Simulation summary

Calculations on an Al atom (in C5H14AlO; bonded to O and 2 C, and to O of the surface) of reacted AlMe2(OiPr) (turned into C5H14AlO (with H from the slab, on O)) on TiN(111) with a mixed O/OH termination (O:OH = 2:1) filling all sites of the next N layer (coverage 1.08 per nm²) with r2SCAN+rVV10 (remark: an idealized termination; other products may be lower) yield a d(Al–O) of 1.85 Å, a d(Al–C) of 1.97 Å, an Al(adsorbate)-O(surface) bond distance of 1.82 Å and a height z (z = 0 at the top heavy atom of the adsorbate-free surface) of 1.9 Å.
With LC-ωPBE-D3(BJ)/SMD//B3LYP-D4, we obtain for the cleavage of the Si–N bond by aqueous HF2⁻ in the Si(NH2)3-NHCH3 cluster model of SiCN (3 further explicit waters, etchant at 1 mol/L, associative path) (remark: this method missed its lab check) a Gibbs energy change ΔG for forming the prereaction complex from the separated reactants at 25 °C of 4.7 kJ/mol, a relative Gibbs energy of TS1 (Si-F formation, 25 °C, separated reactants taken as zero) of 30.8 kJ/mol, a relative Gibbs energy of the intermediate adduct (25 °C, separated reactants taken as zero) of -26.4 kJ/mol, a relative free energy of TS2 at 25 °C (Si-N cleavage, separated reactants taken as zero) of -1.9 kJ/mol and a Gibbs free energy of the product complex relative to the separated reactants at 25 °C of -42.8 kJ/mol.
Calculations on H_i-Ge_C in cubic diamond (carbon) (charge +1, atom: C with 3 C at 1.51 to 1.52 Å and 1 Ge at 1.77 Å, 1.8 Å from the defect) with r2SCAN ΔSCF (remark: such values missed their lab check) yield a C 1s core-electron binding energy shift (ΔCEBE) relative to the pristine lattice of -0.42 eV, an initial-state contribution to the C 1s core-level shift relative to the perfect crystal of -0.36 eV and a core-hole screening component of the carbon 1s XPS chemical shift vs. the defect-free crystal of -0.06 eV.
With harmonic transition-state theory on rev-vdW-DF2, we obtain for PH2* → PH* + H* on Mo(110) (remark: this method missed its lab check on barriers) a log10 of the forward rate constant in s⁻¹ at 200 °C of 13.0, a log10 of the forward rate constant in s⁻¹ at 300 °C of 13.1, a log10 of the forward rate constant in s⁻¹ at 400 °C of 13.0 and a log10 of the reverse rate constant in s⁻¹ at 300 °C, per site at unit coverages of 4.2.
With ωB97M-V/SMD//B3LYP-D4, we obtain for the aqueous cleavage of the Si-O bond of Si(OH)3-OB(OH)3⁻ (a cluster model of borosilicate glass) by HF with H3O⁺ (3 further explicit waters, etchant at 1 mol/L, its parts already together, associative path) (remark: this method missed its lab check) a Gibbs free energy barrier at 25 °C (largest rise from the reactants or any preceding minimum) of 50.2 kJ/mol and a log10 of the Eyring rate constant per bond (s⁻¹) at 25 °C and 1 M preassociated etchant of 4.0.
Calculations on Cu guest atoms at the symmetric (11-22)[1-100] tilt boundary of hcp Ru (substituting for Ru, 4.23 solute atoms per nm²) with r²SCAN yield a minimum Cu-Ru distance of 2.51 Å, a Q_Bader of solute Cu of 0.07 e and a Δδ_n (normal expansion, relative to clean GB) of -0.04 Å.
With rev-vdW-DF2, we obtain for substitutional Mo at a site 4.6 Å below the Pt(111) surface (remark: this method missed its lab check on pure metals) a substitution energy E_sub (Mo on the Pt site, elemental solid reference states) of -1.83 eV.
With r2SCAN+rVV10 on rev-vdW-DF2 geometries, we obtain for an ordered monolayer of the phosphonic acid C11H25O4P (R-PO(OH)2 → RPO3H* + H*, R = 11-hydroxyundecyl, H* on a surface anion) on bare monoclinic HfO2(001) (3.79 molecules per nm², 1 per cell) (remark: not checked against measurements; includes a rearrangement of the surface) an energy change per molecule on reaction of the gas with the uncoated surface (negative if energy is released) of -4.79 eV.
Calculations on Si-doped polar orthorhombic (Pca2_1) HfO2 with Si on 3.12% of the cation sites and uncompensated vacancies on 1.56% of the O sites (stress-free, one quasi-random Hf31SiO63 cell, single domain, axis 1 the long one and 3 along the polarization as counted from fluorite) with GGA-PBEsol (remark: not checked against measurements) yield a piezoelectric constant e33 of -1.47 C/m2, a piezoelectric constant e31 of -1.48 C/m2, a piezoelectric constant e32 of -1.24 C/m2, a piezoelectric constant e15 of -0.26 C/m2 and a piezoelectric constant e24 of 0.78 C/m2.
Calculations on an interstitial N2 molecule in amorphous In-Ga-Zn oxide (In:Ga:Zn = 4:2:3) (at a site beside a void where it rests at charge 0 as an N2 molecule, with N bonded to In at 2.48 Å, and N bonded to no metal, Fermi level at the conduction band minimum, against N2 gas) with HISS (remark: a learned potential made the glass; not checked against measurements; without dispersion; one site in one model) yield a ΔE_f (charge 0) of 1.18 eV.
Calculations on an H atom (of a hydroxyl; nearest O at 0.979 and 1.80 Å; its O has Zn at 2.14 Å (which has 5 O), In at 2.15 Å (6 O), In at 2.57 Å (6 O)) at interstitial H (charge +1; as a hydroxyl; nearest metals Zn at 2.4 Å, In at 2.5 Å, In at 2.7 Å, Ga at 3.0 Å and In at 3.0 Å) in amorphous InGaZnO_x (In/Ga/Zn molar ratio 3/1/2) with HSE06 on r2SCAN geometries (remark: such values missed their lab check, which had only other elements; a learned potential made the glass) yield a ²H C_Q of 0.253 MHz and a quadrupolar asymmetry parameter η_Q of 0.04.
Calculations on the gas-phase dissociative electron attachment e⁻ + ZnMe(NEtMe) → ZnMe⁻ + NEtMe with PBE0-D3(BJ)//ωB97X-D3(BJ) (remark: not checked against measurements) yield a thermochemical reaction threshold ΔE(0 K) of 2.10 eV.
Calculations on interstitial H in amorphous In-Ga oxide (In:Ga = 2:1) (180-atom sample no. 7) with DD-PBE0 + transition-state theory with r2SCAN prefactors (remark: a learned potential made the glass; the activation energy is too high, to judge by measurements) yield an activation energy for defect diffusion (charge +1, 100–400 °C) of 1.43 eV and a log D_0 (base 10, D_0 in cm²/s) from the Arrhenius relation D = D_0 exp(-E_a/kT), q = +1, 100 to 400 °C of -0.9.
With harmonic transition-state theory on optB88-vdW//rev-vdW-DF2, we obtain for dissociation of adsorbed Ir(cyclo[CCHCHCHCH])(CO)2 into Ir(CO)2* and cyclo[CCHCHCHCH]* on Ir(111) (remark: the same calculation in rev-vdW-DF2 missed its lab check on barriers) a log10 of the forward rate constant in s⁻¹ at 200 °C of 5.7, a log10 of the forward rate constant in s⁻¹ at 300 °C of 7.1, a log10 of the forward rate constant in s⁻¹ at 400 °C of 8.1 and a log10 of the reverse rate constant in s⁻¹ at 300 °C, per site at unit coverages of 12.8.
Calculations on the gas-phase ion-pair formation e⁻ + ZrMeCl → ZrCl⁺ + CH3⁻ + e⁻ with PBE0-D3(BJ)//ωB97X-D3(BJ) (remark: not checked against measurements; a ground state's spin is unsure) yield a thermochemical reaction threshold ΔE(0 K) of 9.73 eV.
With rev-vdW-DF2, we obtain for Cu_6/α-MoO3(010) (clean surface) (lowest form found, unreacted with the surface) (remark: the same calculation in r2SCAN+rVV10 missed its lab check; may include a change of the surface itself) a binding energy per atom relative to isolated adatoms (positive = bound) of 0.02 eV, a ΔE per atom relative to bulk metal of 0.87 eV, a per-atom atomisation energy of the adsorbed cluster into gas-phase atoms, leaving the clean slab of 2.73 eV, an energy cost of dividing into two surface-bound clusters with 4 and 2 atoms of -0.33 eV and an energy cost of dividing into two surface-bound clusters with 3 and 3 atoms of 0.72 eV.
With r2SCAN+rVV10, we obtain for tetragonal (P42/nmc) ZrO2 with Si on 6.25% of the cation sites (clamped to the polar phase's (001) plane at -3% biaxial strain, in its own lowest orientation, one quasi-random Zr30Si2O64 cell) (remark: not checked against measurements; the tetragonal cell is distorted, and is tetragonal only on average) a mean high-frequency relative permittivity of 4.93.
With PBE0-D3(BJ)//ωB97X-D3(BJ), we obtain for the gas-phase electron-impact dissociative ionization SiClBr2 + e⁻ → Br⁺ + SiClBr + 2e⁻ (remark: not checked against measurements) a thermochemical reaction threshold ΔE(0 K) of 14.10 eV.
With HSE06 (partly with r2SCAN force constants) + T-matrix and Boltzmann transport, we obtain for Ga on C's site in 4H-SiC (space group P63mc) (4H polytype, hexagonal (h) C site, charge -1, no free-carrier scattering, 1e20 defects/cm³, averaged over directions) (remark: the same calculation in r2SCAN missed its lab check on dopants that give free carriers; the defect's scattering is probably a little low) a κ_L reduction at 300 K of 62 % and a defect-induced thermal resistivity at 300 K of 3.4 m K/kW.
Calculations on the gas-phase dissociative electron attachment e⁻ + BMe2(NHMe) → BMe(NHMe)⁻ + CH3 with ωB97M-V//ωB97X-D3(BJ) (remark: not checked against measurements) yield a thermochemical reaction threshold ΔE(0 K) of 4.39 eV.
With LAK on r2SCAN geometries, we obtain for an O atom (bonded to 2 In and 2 Zn; 3.35 Å from the defect) (the higher in coupling of 2 such) at interstitial H (charge -1; as a hydroxyl; nearest metals Zn at 2.3 Å, Zn at 2.4 Å, In at 2.7 Å, Zn at 2.7 Å and Zn at 2.8 Å) in amorphous In-Zn-O with In:Zn = 1:3 (remark: such values missed their lab check; a learned potential made the glass; it may ionize in a larger cell; metals trap two of the electrons, and in HSE06 such forms are almost never as stable as charge +1) a ¹⁷O quadrupole coupling constant (C_Q) of 1.98 MHz.
With rev-vdW-DF2, we obtain for atomic F on the Al/Sc-terminated Al3Sc(111) surface (1.1 F atoms/nm², most stable site) a maximum host-atom displacement Δr_max of 0.27 Å and a deformation energy E_def of the host lattice of 0.24 eV.
Calculations on aqueous [Co(NH3)3(OH)]⁺ (tetrahedral, quartet) with ωB97M-V/SMD//B3LYP-D4 with no outer waters yield a Co–N(ammine) Wiberg bond order of 0.25 and a Wiberg bond order of the Co–hydroxide bond of 0.38.
Calculations on the gas-phase reaction e + GeH → Ge⁺ + H + 2e with r2SCAN-D4//ωB97X-D3(BJ) (remark: not checked against measurements) yield a thermochemical reaction threshold ΔE(0 K) of 10.76 eV.